Relaxed structures from a DFT study of these cases:
- trimethylaluminium adsorbed on a full inhibitor layer of butanethiol (bound by BuSH → C4H9S* + ½ H2; 6.1 per nm²) on bare W(110)
- the reaction [C4H9S]* + AlMe3 → Me* + [C4H9S]AlMe2 (AlMe3 = trimethylaluminium) at a full inhibitor layer of butanethiol (bound by BuSH → C4H9S* + ½ H2; 6.1 per nm²) on bare W(110)
- the reaction AlMe3 → C3H8Al* + H* (by C-H scission; AlMe3 = trimethylaluminium) at a full inhibitor layer of butanethiol (bound by BuSH → C4H9S* + ½ H2; 6.1 per nm²) on bare W(110)
- the reaction AlMe3 → AlMe2* + Me* (AlMe3 = trimethylaluminium) at a full inhibitor layer of butanethiol (bound by BuSH → C4H9S* + ½ H2; 6.1 per nm²) on bare W(110)
- trimethylaluminium adsorbed on a full inhibitor layer of butanethiol (bound by BuSH → C4H9S* + ½ H2; 6.1 per nm²), less one molecule per cell, on bare W(110)
- the reaction AlMe3 → C3H8Al* + H* (by C-H scission; AlMe3 = trimethylaluminium) at a full inhibitor layer of butanethiol (bound by BuSH → C4H9S* + ½ H2; 6.1 per nm²), less one molecule per cell, on bare W(110)
- the reaction AlMe3 → AlMe2* + Me* (AlMe3 = trimethylaluminium) at a full inhibitor layer of butanethiol (bound by BuSH → C4H9S* + ½ H2; 6.1 per nm²), less one molecule per cell, on bare W(110)
- the reaction [C4H9S]* + AlMe3 → Me* + [C4H9S]AlMe2* (AlMe3 = trimethylaluminium) at a full inhibitor layer of butanethiol (bound by BuSH → C4H9S* + ½ H2; 6.1 per nm²), less one molecule per cell, on bare W(110)

They can include metastable forms and reference structures, such as a clean host or a free molecule. Learned potentials proposed many of the starting structures, and made any amorphous part.

A slab (AlC35H81S8W84), relaxed in r2SCAN+rVV10 with the first 42 atoms held:
209
Lattice="12.9382 0 0 -5.9863 11.47 0 0 0 30" pbc="T T F"
W 3.862 0.273 6
W 11.586 0.819 6
W 6.373 1.365 6
W 1.159 1.912 6
W 8.883 2.458 6
W 3.669 3.004 6
W -1.545 3.55 6
W 6.179 4.096 6
W 0.965 4.643 6
W 8.69 5.189 6
W 3.476 5.735 6
W -1.738 6.281 6
W 5.986 6.827 6
W 0.772 7.374 6
W 8.497 7.92 6
W 3.283 8.466 6
W -1.931 9.012 6
W 5.793 9.558 6
W 0.579 10.104 6
W -4.635 10.651 6
W 3.09 11.197 6
W 0 0 8.235
W 7.724 0.546 8.235
W 2.51 1.092 8.235
W 10.235 1.639 8.235
W 5.021 2.185 8.235
W -0.193 2.731 8.235
W 7.531 3.277 8.235
W 2.317 3.823 8.235
W 10.042 4.37 8.235
W 4.828 4.916 8.235
W -0.386 5.462 8.235
W 7.338 6.008 8.235
W 2.124 6.554 8.235
W -3.09 7.101 8.235
W 4.635 7.647 8.235
W -0.579 8.193 8.235
W 7.145 8.739 8.235
W 1.931 9.285 8.235
W -3.283 9.832 8.235
W 4.441 10.378 8.235
W -0.772 10.924 8.235
W 6.376 1.36 10.449
W 8.852 2.478 10.428
W 3.866 0.269 10.459
W 11.577 0.821 10.466
W 1.14 1.887 10.495
W 3.655 2.995 10.469
W -1.537 3.554 10.483
W 6.17 4.1 10.46
W 0.949 4.632 10.495
W 8.698 5.197 10.47
W 3.47 5.729 10.467
W -1.734 6.292 10.477
W 5.987 6.826 10.467
W 0.78 7.371 10.484
W 8.5 7.915 10.466
W 3.278 8.472 10.482
W -1.922 9.006 10.461
W 5.798 9.576 10.491
W 0.572 10.105 10.476
W -4.621 10.637 10.457
W 3.092 11.187 10.479
W 2.527 1.07 12.641
W 10.141 1.65 12.551
W 5.03 2.184 12.621
W 2.309 3.744 12.632
W 4.839 4.896 12.62
W 7.345 6.01 12.649
W 4.661 7.59 12.608
W 7.167 8.714 12.64
W -3.269 9.813 12.607
W 7.699 0.592 12.655
W 7.534 3.294 12.669
W 10.014 4.409 12.669
W -0.36 5.407 12.685
W 2.163 6.549 12.724
W -3.04 7.098 12.712
W -0.557 8.217 12.681
W 2.001 9.265 12.706
W 4.435 10.401 12.707
W -0.759 10.941 12.674
W -5.925 11.396 12.73
W -0.256 2.693 12.776
S 11.508 0.968 14.345
S 4.002 3.399 14.455
S 6.247 7.284 14.481
S -4.226 11.105 14.513
C 3.29 9.545 14.598
S 8.884 3.574 14.716
S 0.198 4.162 14.713
H 2.801 5.454 14.708
H 4.335 9.993 14.677
S 0.559 11.308 14.718
S -1.714 7.445 14.779
Al 0.957 7.813 14.862
H 3.496 8.596 15.091
C 2.357 6.337 15.162
H 2.708 10.185 15.262
H 7.669 5.438 15.724
H 3.147 6.869 15.694
H 6.716 9.34 15.726
H 1.814 1.686 15.816
H 5.438 1.743 15.773
H 4.718 5.355 15.76
H -3.11 9.16 15.754
H 1.673 5.903 15.9
C 2.205 0.682 16.008
H 3.297 0.725 16.001
C 6.3 1.13 16.03
H 7.197 1.754 16.002
H 5.773 3.946 15.982
C 4.736 4.283 15.953
C 8.547 4.863 16.02
H 9.411 5.532 16.025
H 7.908 8.057 16.036
C 6.84 8.281 15.968
H -1.812 3.837 16.076
C -2.17 8.712 16.072
H -1.4 9.484 16.052
C 11.337 1.202 16.171
H 10.768 2.128 16.228
C -0.877 4.375 16.212
H -1.12 5.439 16.2
H 9.59 0.018 16.475
H -0.593 1.365 16.545
C 0.976 8.322 16.78
H 5.095 10.611 16.789
C 10.591 0.114 16.904
H 2.882 4.092 17.007
H 2.007 8.595 17.035
H 5.02 8.105 17.106
H 0.343 9.154 17.069
C 3.946 3.907 17.188
C 6.085 7.86 17.213
H 0.575 0.037 17.266
C 1.669 0.061 17.284
H 6.135 6.769 17.307
H -4.007 10.484 17.337
C 6.139 0.426 17.369
H 4.041 2.83 17.366
H 0.237 2.981 17.438
H 7.398 3.642 17.365
C 8.358 4.167 17.358
H 0.717 7.462 17.41
C -2.283 8.008 17.42
H 0.866 11.067 17.422
H -0.842 11.434 17.421
H 9.12 3.384 17.471
C -0.143 4.008 17.489
H -1.555 7.191 17.465
H -3.267 7.532 17.489
H 0.74 4.649 17.598
H 4.156 5.743 18.278
C 10.46 0.458 18.386
H 1.881 1.867 18.441
C 4.398 4.684 18.42
H 7.696 5.904 18.44
H 6.469 9.586 18.448
C 2.146 0.807 18.528
H 9.978 1.437 18.484
H 5.759 2.231 18.502
H 5.491 4.631 18.504
H 7.726 8.374 18.508
C 6.638 8.504 18.484
H 3.241 0.779 18.559
C 6.36 1.32 18.585
H 7.405 1.65 18.592
H 11.016 3.531 18.59
C 8.436 5.107 18.554
H 9.411 5.601 18.555
C -2.058 8.896 18.641
H -1.029 9.265 18.629
H -2.696 9.781 18.59
C -1.035 4.159 18.716
H 2.662 10.793 18.719
H 11.457 0.563 18.831
H -1.399 5.191 18.765
H 4.136 9.898 19.061
C 3.667 10.88 19.139
H 2.669 4.208 19.633
C 3.758 4.17 19.702
H 4.936 7.984 19.735
C 1.576 0.239 19.821
H 0.484 0.288 19.825
C 6.027 7.92 19.752
H 4.982 0.328 19.941
C 6.038 0.609 19.893
H 4.037 3.129 19.891
H 7.234 3.934 19.934
C 8.226 4.391 19.882
H 6.285 6.863 19.861
C -2.318 8.155 19.946
H 0.049 2.78 19.993
H 8.961 3.591 20.014
C -0.338 3.802 20.021
H -1.667 7.28 20.034
H -3.352 7.802 20.002
H -4.133 10.66 19.954
H 0.637 11.162 19.995
H 0.505 4.47 20.212
H 3.571 11.127 20.198
H 4.061 4.761 20.569
H 6.379 8.445 20.643
H 1.935 0.794 20.69
H 8.324 5.075 20.727
H 6.254 1.242 20.757
H -2.134 8.793 20.813
H -1.02 3.879 20.87

A slab (AlC35H81S8W84), relaxed in r2SCAN+rVV10 with the first 42 atoms held:
209
Lattice="12.9382 0 0 -5.9863 11.47 0 0 0 30" pbc="T T F"
W 3.862 0.273 6
W 11.586 0.819 6
W 6.373 1.365 6
W 1.159 1.912 6
W 8.883 2.458 6
W 3.669 3.004 6
W -1.545 3.55 6
W 6.179 4.096 6
W 0.965 4.643 6
W 8.69 5.189 6
W 3.476 5.735 6
W -1.738 6.281 6
W 5.986 6.827 6
W 0.772 7.374 6
W 8.497 7.92 6
W 3.283 8.466 6
W -1.931 9.012 6
W 5.793 9.558 6
W 0.579 10.104 6
W -4.635 10.651 6
W 3.09 11.197 6
W 0 0 8.235
W 7.724 0.546 8.235
W 2.51 1.092 8.235
W 10.235 1.639 8.235
W 5.021 2.185 8.235
W -0.193 2.731 8.235
W 7.531 3.277 8.235
W 2.317 3.823 8.235
W 10.042 4.37 8.235
W 4.828 4.916 8.235
W -0.386 5.462 8.235
W 7.338 6.008 8.235
W 2.124 6.554 8.235
W -3.09 7.101 8.235
W 4.635 7.647 8.235
W -0.579 8.193 8.235
W 7.145 8.739 8.235
W 1.931 9.285 8.235
W -3.283 9.832 8.235
W 4.441 10.378 8.235
W -0.772 10.924 8.235
W 8.858 2.475 10.435
W 3.865 0.269 10.459
W 11.578 0.82 10.463
W 6.374 1.359 10.451
W 1.144 1.885 10.49
W 3.657 2.997 10.466
W -1.535 3.551 10.482
W 6.169 4.101 10.455
W 0.948 4.635 10.492
W 8.7 5.194 10.468
W 3.467 5.73 10.467
W -1.732 6.288 10.48
W 5.988 6.827 10.468
W 0.78 7.373 10.487
W 8.501 7.914 10.463
W 3.279 8.473 10.485
W -1.921 9.004 10.46
W 5.799 9.577 10.492
W 0.572 10.106 10.477
W -4.617 10.634 10.451
W 3.093 11.187 10.481
W 2.525 1.067 12.639
W 10.142 1.661 12.556
W 5.025 2.191 12.621
W 2.311 3.75 12.622
W 4.839 4.903 12.625
W 7.345 6.017 12.641
W 4.654 7.589 12.605
W 7.168 8.717 12.644
W -3.264 9.808 12.607
W 7.691 0.595 12.659
W 7.524 3.289 12.661
W 10.004 4.4 12.669
W -0.36 5.403 12.683
W 2.152 6.556 12.739
W -3.029 7.092 12.709
W -0.554 8.217 12.683
W 2.005 9.275 12.709
W 4.446 10.413 12.719
W -0.76 10.941 12.677
W -5.916 11.4 12.721
W -0.24 2.692 12.763
S 11.488 0.855 14.338
S 3.974 3.43 14.441
S 6.259 7.287 14.473
S -4.221 11.07 14.52
C 3.283 9.583 14.613
S 8.824 3.574 14.708
S 0.09 4.115 14.744
H 2.706 5.491 14.688
H 4.368 9.939 14.663
S 0.538 11.317 14.725
S -1.668 7.343 14.769
Al 0.949 7.895 14.898
H 3.429 8.632 15.124
C 2.272 6.367 15.174
H 2.761 10.281 15.27
H 7.379 5.289 15.618
H 5.369 1.747 15.732
H 3.067 6.852 15.747
H 3.321 0.915 15.826
H 1.707 1.653 15.818
H 4.656 5.365 15.781
H 7.154 9.174 15.771
C 8.332 4.872 15.942
H 9.084 5.664 15.893
H 1.56 5.912 15.871
H -3.257 8.801 15.85
C 2.256 0.717 15.96
C 6.219 1.134 16.026
H 7.115 1.76 16.035
H 11.173 3.194 16.045
C 4.6 4.297 15.994
H -1.777 4.96 15.99
C 6.856 8.158 16.041
H 5.61 3.909 16.138
C -1.145 4.083 16.134
C -2.238 8.511 16.107
H -1.605 9.4 16.086
C 11.653 0.577 16.168
H 6.055 11.029 16.238
H 7.749 7.597 16.331
H -0.504 1.273 16.483
H 9.633 0.023 16.663
H 9.948 1.739 16.802
C 1.015 8.458 16.808
H 4.934 8.74 16.819
H 2.638 4.188 16.853
C 10.387 0.751 16.977
H 1.968 8.977 16.966
C 3.672 3.975 17.145
C 5.787 8.115 17.113
H 5.397 7.093 17.192
H 0.228 9.121 17.16
C 1.958 0.029 17.278
H 3.715 2.9 17.342
H 7.466 3.471 17.313
C 8.225 4.26 17.325
H -5.058 11.13 17.28
H -0.934 11.351 17.328
C 6.001 0.435 17.358
H -2.826 6.879 17.354
C -2.155 7.742 17.416
H -3.392 10.618 17.37
C -0.411 4.154 17.462
H 0.226 5.048 17.481
H -1.149 7.327 17.523
H 1.032 7.576 17.459
H 0.794 11.15 17.498
H 0.271 3.299 17.558
H 9.166 3.771 17.589
H 6.897 5.735 18.139
H 3.832 5.819 18.222
H 1.613 1.874 18.337
H 5.287 2.175 18.433
C 4.015 4.755 18.409
C 7.86 5.283 18.394
H 8.588 6.1 18.378
H 6.65 9.596 18.42
C 10.709 0.556 18.459
C 2.158 0.936 18.488
C 6.297 8.561 18.481
H 3.214 1.213 18.559
C 6.013 1.367 18.565
H 6.992 1.849 18.623
H 10.927 3.312 18.625
H 5.086 4.656 18.623
H -2.015 5.06 18.566
H -3.536 8.87 18.627
H 5.128 11.021 18.603
H 11.509 1.249 18.749
C -1.358 4.189 18.658
C -2.489 8.552 18.663
H -1.886 9.469 18.669
H 7.173 7.965 18.755
H 8.694 0.067 19.073
H 9.112 1.769 19.28
H 4.305 8.938 19.27
C 9.499 0.75 19.357
H 2.139 4.346 19.405
C 3.209 4.299 19.617
C 5.228 8.426 19.558
H 4.977 7.374 19.721
H 0.644 0.048 19.762
C 1.71 0.289 19.792
C 7.8 4.688 19.795
H 4.741 0.177 19.865
C 5.737 0.627 19.868
H 3.447 3.265 19.881
H 7.057 3.888 19.854
C -2.232 7.774 19.948
C -0.636 4.227 19.996
H -2.847 6.872 19.997
H -1.186 7.463 20.007
H -3.733 10.831 19.982
H 0.471 11.289 20.018
H -0.002 3.346 20.126
H 8.766 4.262 20.079
H 0.004 5.11 20.073
H 9.743 0.562 20.405
H 3.405 4.922 20.492
H 7.536 5.443 20.54
H 5.561 8.841 20.511
H 1.878 0.954 20.642
H 5.797 1.294 20.731
H -1.342 4.256 20.829
H -2.453 8.376 20.832

A slab (C32H72S8W84), relaxed in r2SCAN+rVV10 with the first 42 atoms held:
196
Lattice="12.9382 0 0 -5.9863 11.47 0 0 0 27.5" pbc="T T F"
W 3.862 0.273 6
W 11.586 0.819 6
W 6.373 1.365 6
W 1.159 1.912 6
W 8.883 2.458 6
W 3.669 3.004 6
W -1.545 3.55 6
W 6.179 4.096 6
W 0.965 4.643 6
W 8.69 5.189 6
W 3.476 5.735 6
W -1.738 6.281 6
W 5.986 6.827 6
W 0.772 7.374 6
W 8.497 7.92 6
W 3.283 8.466 6
W -1.931 9.012 6
W 5.793 9.558 6
W 0.579 10.104 6
W -4.635 10.651 6
W 3.09 11.197 6
W 0 0 8.235
W 7.724 0.546 8.235
W 2.51 1.092 8.235
W 10.235 1.639 8.235
W 5.021 2.185 8.235
W -0.193 2.731 8.235
W 7.531 3.277 8.235
W 2.317 3.823 8.235
W 10.042 4.37 8.235
W 4.828 4.916 8.235
W -0.386 5.462 8.235
W 7.338 6.008 8.235
W 2.124 6.554 8.235
W -3.09 7.101 8.235
W 4.635 7.647 8.235
W -0.579 8.193 8.235
W 7.145 8.739 8.235
W 1.931 9.285 8.235
W -3.283 9.832 8.235
W 4.441 10.378 8.235
W -0.772 10.924 8.235
W 8.873 2.473 10.45
W 3.861 0.275 10.455
W 11.58 0.827 10.474
W 6.374 1.356 10.462
W 1.155 1.894 10.489
W 3.666 3.003 10.476
W -1.536 3.555 10.482
W 6.17 4.097 10.464
W 0.947 4.631 10.469
W 8.698 5.185 10.463
W 3.469 5.739 10.479
W -1.74 6.291 10.476
W 5.983 6.828 10.466
W 0.78 7.371 10.478
W 8.486 7.917 10.46
W 3.278 8.468 10.452
W -1.923 8.999 10.467
W 5.797 9.572 10.495
W 0.58 10.092 10.479
W -4.622 10.644 10.458
W 3.089 11.196 10.476
W 7.73 0.558 12.617
W 2.523 1.086 12.635
W 10.232 1.641 12.617
W 4.836 4.917 12.639
W 7.327 6.01 12.635
W 2.139 6.579 12.601
W 7.144 8.72 12.634
W -3.285 9.815 12.62
W 5.039 2.17 12.659
W -0.177 2.743 12.702
W 7.541 3.258 12.666
W 2.339 3.793 12.656
W 10.029 4.383 12.671
W -0.361 5.423 12.697
W -3.077 7.093 12.678
W 4.613 7.631 12.68
W -0.565 8.16 12.692
W 1.924 9.275 12.693
W 4.42 10.319 12.656
W -0.778 10.92 12.655
W -5.968 11.464 12.754
S 11.189 0.334 14.406
S 3.97 3.493 14.475
S 6.28 7.253 14.468
S 0.779 10.644 14.495
S -4.219 11.083 14.515
S 8.892 3.492 14.696
S 0.225 4.131 14.72
S -1.691 7.24 14.681
H 6.503 1.27 15.612
H 7.596 5.314 15.625
H 7.278 9.106 15.729
H -1.713 9.462 15.711
H 3.481 0.722 15.79
H 3.994 5.498 15.809
C 7.077 0.384 15.901
H 8.138 0.638 15.879
H 1.951 1.622 15.865
C 2.404 0.631 15.964
H -1.611 3.093 15.975
C 4.438 4.513 15.976
H 5.528 4.6 15.958
C 8.496 4.797 15.958
H 9.321 5.515 15.957
C 6.979 8.09 16.001
C -0.99 3.976 16.126
H -1.622 4.863 16.054
C -1.985 8.462 16.057
C 11.684 0.309 16.188
H 7.88 7.511 16.218
H -3.061 8.435 16.245
H -0.511 1.106 16.266
H 6.203 10.819 16.305
H 5.115 8.665 16.907
H 10.029 1.414 17.005
C 5.99 8.047 17.145
H -0.124 8.205 17.098
H -0.392 10.938 17.148
H 3.863 11.133 17.107
C 10.573 0.482 17.2
H 2.844 3.722 17.165
C 3.931 3.846 17.236
C 0.646 11.283 17.231
H 4.356 2.838 17.305
H 7.43 3.494 17.287
C 8.31 4.148 17.315
H 5.612 7.025 17.261
C -1.189 8.009 17.269
H -3.502 10.416 17.295
C -3.905 11.433 17.287
C -0.224 3.954 17.436
H -1.281 6.919 17.369
H -4.988 11.336 17.397
H 0.383 3.04 17.499
H 9.164 3.497 17.531
H 0.487 4.79 17.452
H 1.247 10.398 17.477
H 6.067 1.678 18.142
H 7.285 5.796 18.227
H 7.752 1.268 18.345
H 3.714 0.808 18.409
C 6.745 0.842 18.354
H 2.258 1.775 18.428
C 8.157 5.167 18.436
H 3.795 5.619 18.443
H 9.023 5.841 18.432
H 6.974 9.536 18.354
C 2.622 0.744 18.479
C 4.28 4.637 18.492
H 5.359 4.828 18.504
C 6.618 8.507 18.459
H -1.591 9.745 18.481
C 11.168 0.497 18.609
H 11.05 3.254 18.613
H -1.69 4.989 18.618
C -1.645 8.656 18.571
H 11.928 1.283 18.666
C -1.134 4.046 18.657
H 7.514 7.909 18.658
H -2.704 8.418 18.735
H 5.712 11.026 18.777
H 4.739 8.96 19.453
H 9.617 1.646 19.607
H 0.235 8.445 19.627
C 5.656 8.392 19.633
C 6.441 0.266 19.73
C 10.138 0.691 19.71
H 3.397 11.371 19.683
C 2.219 0.129 19.813
H 2.802 3.738 19.804
H 7.154 3.836 19.823
C 3.879 3.922 19.776
C 8.009 4.518 19.805
H 5.368 7.349 19.793
C -0.821 8.2 19.767
H -0.572 11.367 19.793
H 1.13 0.1 19.914
H 4.38 2.953 19.857
H -0.896 7.118 19.902
H -3.402 10.574 19.903
H 0.173 2.998 20.035
C -0.363 3.949 19.966
H 0.378 4.749 20.042
H 1.117 10.897 19.957
H 8.899 3.938 20.059
H 6.574 1.016 20.513
H 7.861 5.261 20.592
H 6.102 8.762 20.559
H 2.616 0.704 20.652
H 10.606 0.672 20.696
H 4.141 4.51 20.658
H -1.151 8.677 20.693
H -1.024 4.022 20.832

A slab (C32H72S8W84), relaxed in r2SCAN+rVV10 with the first 42 atoms held:
196
Lattice="12.9382 0 0 -5.9863 11.47 0 0 0 27.5" pbc="T T F"
W 3.862 0.273 6
W 11.586 0.819 6
W 6.373 1.365 6
W 1.159 1.912 6
W 8.883 2.458 6
W 3.669 3.004 6
W -1.545 3.55 6
W 6.179 4.096 6
W 0.965 4.643 6
W 8.69 5.189 6
W 3.476 5.735 6
W -1.738 6.281 6
W 5.986 6.827 6
W 0.772 7.374 6
W 8.497 7.92 6
W 3.283 8.466 6
W -1.931 9.012 6
W 5.793 9.558 6
W 0.579 10.104 6
W -4.635 10.651 6
W 3.09 11.197 6
W 0 0 8.235
W 7.724 0.546 8.235
W 2.51 1.092 8.235
W 10.235 1.639 8.235
W 5.021 2.185 8.235
W -0.193 2.731 8.235
W 7.531 3.277 8.235
W 2.317 3.823 8.235
W 10.042 4.37 8.235
W 4.828 4.916 8.235
W -0.386 5.462 8.235
W 7.338 6.008 8.235
W 2.124 6.554 8.235
W -3.09 7.101 8.235
W 4.635 7.647 8.235
W -0.579 8.193 8.235
W 7.145 8.739 8.235
W 1.931 9.285 8.235
W -3.283 9.832 8.235
W 4.441 10.378 8.235
W -0.772 10.924 8.235
W 3.114 11.194 10.446
W 3.88 0.285 10.482
W 11.586 0.826 10.475
W 6.38 1.366 10.469
W 1.157 1.892 10.483
W 8.87 2.473 10.454
W 3.658 3.015 10.458
W -1.534 3.553 10.477
W 6.16 4.091 10.477
W 0.942 4.633 10.471
W 8.691 5.184 10.468
W 3.47 5.745 10.472
W -1.746 6.289 10.48
W 5.981 6.828 10.465
W 0.765 7.363 10.472
W 8.486 7.917 10.464
W 3.271 8.474 10.455
W -1.928 8.998 10.474
W 5.799 9.567 10.497
W 0.583 10.095 10.474
W -4.619 10.642 10.456
W 7.751 0.523 12.605
W 2.516 1.099 12.618
W 10.241 1.658 12.615
W 2.341 3.798 12.63
W 4.845 4.914 12.64
W 7.329 6.009 12.649
W 2.14 6.569 12.595
W 7.134 8.729 12.631
W 1.929 9.259 12.621
W -3.306 9.819 12.638
W -0.177 2.755 12.707
W 7.574 3.305 12.683
W 10.033 4.382 12.68
W -0.364 5.42 12.703
W -3.086 7.096 12.685
W 4.606 7.636 12.692
W -0.551 8.189 12.709
W 4.404 10.321 12.668
W -0.8 10.838 12.66
W 5.04 2.183 12.752
W -5.97 11.455 12.759
S 11.19 0.353 14.388
S 6.17 0.767 14.379
S 3.915 3.584 14.501
S 6.225 7.247 14.485
S -4.226 11.159 14.522
S 8.906 3.476 14.715
S 0.207 4.143 14.744
S -1.71 7.237 14.687
H 7.548 9.041 15.535
H 3.397 0.988 15.749
H 7.577 5.221 15.74
H 4.199 5.638 15.73
H -1.441 9.424 15.706
H 1.789 1.736 15.823
C 2.338 0.797 15.935
H 11.211 3.177 15.889
C 6.715 8.421 15.879
H 5.536 4.507 16.037
C 4.448 4.604 15.98
C -2 8.534 16.002
H -3.067 8.761 15.963
H 5.821 9.04 15.98
C -1.018 3.97 16.134
C 8.48 4.699 16.052
H 9.297 5.426 16.091
C 11.517 0.342 16.201
C 6.301 1.248 16.155
H 7.325 1.618 16.228
H -1.561 4.918 16.169
H 5.612 2.085 16.278
H 6.201 10.965 16.34
H 12.078 1.258 16.399
H 0.144 6.884 16.702
H 3.645 10.899 16.702
H 9.703 1.158 17.011
H 7.866 6.985 16.967
H 0.728 10.778 16.972
H -0.972 11.221 17.013
C 6.029 0.144 17.146
C 10.282 0.23 17.072
H 2.663 4.23 17.096
C 3.746 4.13 17.232
C 7.046 7.678 17.156
H 0.502 8.525 17.176
C 2.087 0.1 17.256
H 0.333 2.806 17.344
H 7.396 3.361 17.34
H -3.34 10.628 17.273
H -4.955 11.295 17.324
H 3.938 3.063 17.385
C -0.279 3.712 17.435
C 8.313 3.957 17.37
C -1.574 7.998 17.357
H 9.136 3.243 17.481
H 6.18 7.074 17.454
C -0.093 7.647 17.452
H 0.425 4.531 17.625
H -2.173 7.108 17.6
H -1.819 8.746 18.126
H -4.487 8.999 18.098
H 6.793 9.512 18.248
H 3.997 5.973 18.316
C 7.439 8.631 18.286
H 1.976 1.902 18.437
H 11.01 2.751 18.416
C 2.455 0.919 18.487
H 3.532 1.11 18.492
C 4.189 4.904 18.47
C 4.723 11.413 18.515
C 6.201 0.674 18.568
C -1.226 3.566 18.621
H 5.275 4.802 18.588
C 8.263 4.847 18.605
H 7.383 5.489 18.553
H 9.128 5.521 18.607
H 5.111 10.392 18.564
H 7.222 1.046 18.684
H 5.551 1.546 18.71
H -1.835 4.472 18.706
H 11.548 0.599 18.779
C 0.3 7.158 18.839
H 1.357 6.884 18.885
H -0.285 6.279 19.122
H 2.772 10.917 19.306
C 9.599 0.103 19.538
H 0.556 10.22 19.5
H 9.228 1.13 19.558
H 2.402 4.525 19.633
H 0.118 7.924 19.598
H -1.12 10.752 19.555
C -0.085 11.095 19.627
C 3.485 4.426 19.733
C 7.369 8.032 19.686
H 0.969 0.051 19.806
C 2.05 0.211 19.774
H 8.122 7.257 19.832
H -3.462 10.698 19.849
H 0.107 2.398 19.875
C -0.509 3.299 19.937
H 3.701 3.371 19.924
H 7.364 3.369 19.91
C 8.223 4.046 19.899
H 6.389 7.583 19.873
H 9.125 3.44 20.016
H 0.15 4.129 20.203
H 7.535 8.801 20.444
H 3.962 11.326 20.543
H 6.057 0.013 20.635
H 3.795 4.996 20.61
H 2.331 0.787 20.658
H -1.217 3.162 20.758
H 8.144 4.697 20.773
